Computed values

## pristine TiN (100) facet, surface N atom (bonded to H and 5 Ti; level with the adsorbate-free surface's top heavy atom) beside reacted CF3COOH (split into C2F3O2 (on Ti) and H (on N)), at a coverage of 0.86/nm²
RPBE ΔSCF on r2SCAN+rVV10 geometries results
remark: its lab check passed, but had no case like this; other products may be lower
core-level N 1s binding energy (from the Fermi level, calibrated to one measured line): 397.65 eV
core-level N 1s binding-energy shift (relative to the substrate's own line): 0.43 eV

## BaTl4 (C2/m), r2SCAN-optimized geometry with lattice parameters b < c < a
PBEsol + Boltzmann transport with a constant mean free path results
remark: the same calculation in r2SCAN missed its lab check
ordinary weak-field Hall coefficient at 295 K (negative if electron-like) (averaged over directions): 3.28 ×10⁻¹⁰ m³/C

## gas-phase HfF2Cl fragmenting into HfFCl and atomic fluorine
r2SCAN-D4//ωB97X-D3(BJ) results
remark: not checked against measurements
bond dissociation energy at 0 K: 7.02 eV

## a-Si3N4 with an areal density of 4.3 per nm² for NH2 and 4.3 per nm² for NH, bis(ethylcyclopentadienyl)ruthenium adsorbed on a full inhibitor layer of 2,2,6,6-tetramethyl-3,5-heptanedione (enol) (bound by Hthd + NH2* → C11H19O2* + NH3; 1.7 per nm²), cell footprint 1.16 nm², gas pressure set to 10 Pa
transition-state theory on HSE06-D3(BJ)//r2SCAN+rVV10 results
remark: not checked against measurements; one patch of a glass that a learned potential made; the slab has a lower form; with estimated vibrations
log10 of the equilibrium fractional coverage by the intact molecule, ignoring reactions (250 °C): -7.5

## exchange reaction HF + [TeOF(OH)4]⁻ ⇌ H2O + [TeOF2(OH)3]⁻ in aq. solution
LC-ωPBE-D3(BJ)/SMD//B3LYP-D4 with no outer waters results
remark: not checked against measurements, and ωB97M-V/SMD's mean absolute error on binding constants is 8.1 log units
log10 of the equilibrium constant at 25 °C: 5.1

## argutite (GeO2), N replacing O next to an O vacancy, charge +1, atom: Ge with 4 O at 1.78 to 1.92 Å and 1 N at 1.79 Å, 1.8 Å from the defect
r2SCAN meta-GGA results
Bader charge of Ge (ground state): 2.41 e
change in the Bader charge of Ge (from the perfect crystal): -0.17 e

## Si(100)-(2×1):Cl (one Cl on each dimer atom) with 0.8 Cl per nm² replaced by F, A = 1.18 nm² per surface cell
r2SCAN+rVV10 results
remark: this method missed its lab check on level shifts
shift of the vacuum level from the unmodified surface (against the potential deep in the slab): 0.05 eV

## amorphous In-Ga oxide (In:Ga = 3:1), O atom (bonded to 4 In; 3.06 Å from the defect) at interstitial H (charge -1; as a hydroxyl; nearest metals In at 2.6 Å, In at 2.6 Å, In at 2.6 Å, In at 2.8 Å and In at 3.1 Å)
LAK on r2SCAN geometries results
remark: such values missed their lab check; a learned potential made the glass; it may ionize in a larger cell; metals trap two of the electrons, and in HSE06 such forms are almost never as stable as charge +1; includes a lasting rearrangement of the glass
quadrupole coupling C_Q of ¹⁷O: -1.72 MHz

## quartz (SiO2) (P3221), F replacing O next to a Si vacancy, charge state -3
r2SCAN meta-GGA results
remark: such values missed their lab check; an unsure alignment; the frozen core may make Si's shifts 10 to 20% too large
initial-state Si 2p binding-energy shift from the perfect crystal (one atom 1.7 Å from the defect's centre, the lower in value of 2 sorts there): -2.67 eV
initial-state Si 2p binding-energy shift from the perfect crystal (one atom 1.7 Å from the defect's centre, the higher in value of 2 sorts there): -2.11 eV
initial-state Si 2p binding-energy shift from the perfect crystal (one atom 3.6 Å from the defect's centre): -3.79 eV
initial-state Si 2p binding-energy shift from the perfect crystal (one atom 4.2 Å from the defect's centre): -1.92 eV
initial-state Si 2p binding-energy shift from the perfect crystal (one atom 4.5 Å from the defect's centre): -1.52 eV
initial-state Si 2p binding-energy shift from the perfect crystal (one atom 5.7 Å from the defect's centre): -3.38 eV

## ZnTe (F-43m), interstitial Co, with the pure elements as reservoirs
HSE06 hybrid DFT results
remark: a lower state may be missing; a hybrid suits this metal reservoir poorly; not checked against measurements
formation energy with Fermi level in mid gap: 1.18 eV
most stable charge with Fermi level in mid gap: 1 e
formation energy with Fermi level at valence band top (charge +1): 0.02 eV
formation energy with Fermi level at valence band top (charge 0): 2.26 eV
formation energy with Fermi level at valence band top (charge -1): 4.50 eV

## Ca3Au4 (R-3), structure optimized with r2SCAN
r2SCAN + spin-orbit coupling + Boltzmann transport with a constant relaxation time results
remark: the same calculation in r2SCAN missed its lab check on Hall coefficients for a constant mean free path
ordinary weak-field Hall coefficient at 295 K (negative if electron-like) (field along a): -2.37 ×10⁻¹⁰ m³/C
ordinary weak-field Hall coefficient at 295 K (negative if electron-like) (field along c): -5.19 ×10⁻¹⁰ m³/C
ordinary weak-field Hall coefficient at 295 K (negative if electron-like) (averaged over directions): -3.31 ×10⁻¹⁰ m³/C

## diamond-cubic Ge, substitutional Mg, charge state -2
r2SCAN meta-GGA results
displacement of Mg from the lattice site: 0.00 Å

## boron interstitial at the coincident-site interface joining RhAl(110) to the O-terminated α-quartz-type SiO2(0001) face, most stable interstitial site, 1.25 nm² per solute atom, 10:6 coincidence of surface unit cells, 0° in-plane rotation, strain in SiO2 of 0.9% and -1.1%
r2SCAN meta-GGA results
remark: not checked against measurements; an idealized interface, with no sites tried inside the SiO2; the partner has distorted; a lower structure may exist
segregation energy from an interstitial site in bulk RhAl (negative if bound): -4.96 eV

## Al3Sc(111) slab with one Ga atom substituted at the Al site 2.5 Å below its Al/Sc-terminated surface
rev-vdW-DF2 results
height of Ga above the clean surface's top atoms: -2.51 Å
displacement of Ga from the lattice site: 0.02 Å
distance from Ga to the nearest Sc: 2.80 Å
distance from Ga to the nearest Al: 2.85 Å
Bader charge of Ga: -0.95 e
largest displacement of a host atom: 0.04 Å

## isolated slab with 7 metal-atom layers built from bulk ferroelectric Pca21 ZrO2 in the (101) orientation, c as the polar axis, unpassivated
r2SCAN+rVV10 results
remark: not checked against measurements; it may have no barrier to the lower form; only metastable; the k-mesh can miss a band edge
ionisation energy (polarization's positive face): 5.13 eV
ionisation energy (polarization's negative face): 6.55 eV
electron affinity (polarization's positive face): 2.32 eV
electron affinity (polarization's negative face): 3.74 eV
calculated band gap (counting any surface states): 2.81 eV

## MoP (P-6m2), Cu diffusion by exchange with a vacancy, at a Mo lattice site with a paired Mo vacancy, rich limits bounded by the pure elements or by spontaneously forming vacancies, no competing compounds included
r2SCAN meta-GGA results
remark: this method missed its lab check; a structure wasn't relaxed in its final electronic state; a saddle isn't fully relaxed; diffusion in real samples may be far faster
activation energy of diffusion with equilibrium vacancies (Mo-rich): 5.98 eV
activation energy of diffusion with equilibrium vacancies (P-rich): 4.57 eV

## reaction Co(iPr-dad)2(g) + AlI3(g) + 2 H2(g) → CoAl(s) + 4 C2H4(g) + 4 HCN(g) + 3/2 I2(g) + 4 CH4(g), iPr-dad: 1,4-diisopropyl-1,4-diazabutadiene
r2SCAN+rVV10//rev-vdW-DF2 results
remark: this method missed its lab check, putting depositions too far uphill
electronic reaction energy: 8.86 eV
reaction free energy with each gas at 1 bar (200 °C): 0.98 eV
reaction free energy with each gas at 1 bar (300 °C): -0.53 eV
reaction free energy with each gas at 1 bar (400 °C): -2.02 eV

## amorphous phase of InGaZnO4 (270 K/ps quench), O atom (bonded to 2 In and 2 Ga at 1.89 to 2.25 Å), melt-quench model no. 2, without defects
HSE06 on r2SCAN geometries results
remark: such values missed their lab check; a learned potential made the glass
quadrupole coupling C_Q of ¹⁷O: 2.93 MHz

## a-Al2O3 with an OH site density of 7.2 sites/nm², reaction [C6H5O]* + MoCl5 → Cl* + [C6H5O]MoCl4 at a full inhibitor layer of phenol (bound by phenol + OH* → C6H5O* + H2O; 3.6 per nm²), less one molecule per cell,, cell footprint 1.11 nm², gas pressure set to 10 Pa
transition-state theory on rev-vdW-DF2//r2SCAN+rVV10 results
remark: not checked against measurements; from a constrained structure, not a true saddle; one patch of a glass that a learned potential made; the products lie above the transition state; the slab has a lower form; with estimated vibrations
Arrhenius activation energy of the reaction from the adsorbed state (400 °C): 0.95 eV
log10 of the rate constant of the reaction from the adsorbed state in s⁻¹ (400 °C): 6.1
log10 of the reaction probability per collision (400 °C): -3.2

## MoOCl2* dissociation to MoOCl* + Cl* over the hexagonal MoSi2(10-11) surface with Si termination
harmonic transition-state theory on RPBE//rev-vdW-DF2 results
log10 of the forward rate constant in s⁻¹ (200 °C): 4.2
log10 of the forward rate constant in s⁻¹ (300 °C): 5.7
log10 of the forward rate constant in s⁻¹ (400 °C): 6.8
log10 of the backward rate constant in s⁻¹ (300 °C, per site at unit coverages): 7.3

## 7 at.% F-doped silica glass (SiOF) modeled as Si36F8O68, one NO molecule, in the limiting constriction of one cell, whose centre lies 2.49 Å from the nearest atom of the undistorted network, shortest contact 2.58 Å for N···F
r2SCAN+rVV10 results
remark: not checked against measurements; the glass is a bond-switching model; the search can miss sites where the gas takes an electron or reacts
barrier to permeation (highest point of the easiest path through the glass, relative to the free gas): -0.01 eV
barrier to diffusion (highest point of the easiest path through the glass, relative to the lowest site): 0.33 eV
zero-point correction to the barrier to permeation: 0.04 eV

## clean C54-TiSi2(001) slab, reacted hexafluorobutadiene (split into C4F3 (on Si and Ti) and 3 × F (on Ti)), at a coverage of 0.64/nm²
r2SCAN on r2SCAN+rVV10 geometries results
remark: the thin slab distorts; the surface is metastable, as it has a lower form; other products may be lower
work function with the adsorbate: 4.86 eV

## amorphous In-Ga-O with In:Ga = 1:1, In atom (neighbours O at 2.05, 2.08, 2.14, 2.15 and 2.44 Å; nearest metal In at 3.19 Å; 3.5 Å from the defect) at an O vacancy (charge +1; the missing O was bonded to 1 In and 2 Ga; nearest metals Ga at 1.7 Å, Ga at 2.0 Å, In at 2.3 Å, In at 3.5 Å and In at 3.5 Å)
r2SCAN meta-GGA results
remark: a learned potential made the glass; this form is never the stable one in HSE06
net s spin on the atom (in its PAW sphere): 0.002 electrons
net p spin on the atom (in its PAW sphere): 0.001 electrons
net d spin on the atom (in its PAW sphere): 0.000 electrons

## the reaction SiH3OC(CH3)(CHC(CH3)(O))* → SiH2OC(CH3)(CHC(CH3)(O))* + H* on Mo(110)
harmonic transition-state theory on rev-vdW-DF2 results
remark: this method missed its lab check on barriers; it probably has a faster way to split
log10 of the backward rate constant in s⁻¹ (300 °C, per site at unit coverages): 9.2
log10 of the reaction probability per collision from the gas (300 °C): 0.0